Calculated properties

Formula  Functional  Most stable charge with Fermi level in mid gap [e]  Highest stable charge [e]  Lowest stable charge [e]
Fe_Mo-V_Se defect pair in a free-standing 2H-MoSe2 monolayer  dielectric-dependent range-separated hybrid r2SCAN  0.00  1  -2
Re substituting for Sn in free-standing monolayer 1T-SnS2  DFT-HSE06  0.00  1  -1